formula & case & theory & remark & segregation energy at the most favourable site relative to the corresponding bulk RuAl site, negative if bound [eV] \\
\hline
RuAl (CsCl prototype) with Al replaced by Ni at the Σ5 [001](310) STGB & 1.18 solute atoms per nm² & RPBE & not checked against measurements & -0.62 \\